Within ωB97M-V//ωB97X-D3(BJ), electron-induced dipolar dissociation (DD) of an isolated SnBr molecule into Sn⁺ and Br⁻ (remark: not checked against measurements) is found to have a thermochemical threshold energy at 0 K of 7.09 eV.
Within r2SCAN+rVV10, a single Mo adatom on Au(111) (remark: this method missed its lab check on barriers) is found to have a hopping diffusion barrier in the easiest direction of 0.059 eV and a barrier for exchange with a surface atom of 0.681 eV.
Within r2SCAN+rVV10//rev-vdW-DF2, scission of chemisorbed SiN into N and Si adatoms on Si-terminated Mo3Si(110) (remark: not checked against measurements) is found to have a reaction energy (each species adsorbed separately) of 0.46 eV.
Within LAK on r2SCAN geometries, an In atom (bonded to 5 O; 3.34 Å from the defect) at an O vacancy holding two H (charge +2; as one H on metal and a hydroxyl; the missing O was bonded to 3 In; nearest metals In at 2.0 Å, In at 2.3 Å, In at 2.6 Å, In at 2.9 Å and In at 3.3 Å) in amorphous multicomponent oxide with In, Ga and Zn cations in a mole ratio of 5:1:6 (remark: such values missed their lab check, which had only other elements; a learned potential made the glass) is found to have a quadrupole coupling C_Q of ¹¹⁵In of -119 MHz.
Within RPBE ΔSCF on r2SCAN+rVV10 geometries, a C atom (bonded to 2 H, O and C; one of 2 alike) of gaseous tetrahydrofuran (THF) (isolated molecule) is found to have a core-level C 1s binding energy (from the vacuum level, calibrated to one measured line) of 291.84 eV and a core-level C 1s binding-energy shift (relative to C bonded to 4 H in gaseous CH4) of 1.00 eV.
Within DFT-r2SCAN, wurtzite AlN with Y on 16.7% of the cation sites ((0001) film at +2% biaxial strain, one quasi-random Al40Y8N48 cell) (remark: the same calculation in r2SCAN+rVV10 missed its lab check) is found to have an optical permittivity perpendicular to c of 4.73 and an optical permittivity along c of 4.85.
BH2OC(CH3)(CHC(CH3)(O)) on Ir(111) was studied in rev-vdW-DF2 (remark: some starts fell apart, so it may be short-lived), where its longest O-C bond length within the adsorbate equals 1.50 Å and its longest C-C bond length within the adsorbate equals 1.53 Å.
Within optB88-vdW//rev-vdW-DF2, the reaction SiH2Cl2* → SiH2Cl* + Cl* on Mo(111) (remark: the same calculation in rev-vdW-DF2 missed its lab check; it probably has a faster way to split) is found to have an activation barrier from the adsorbed reactant of 0.06 eV and an energy of the transition state relative to the gas-phase reactant of -1.89 eV.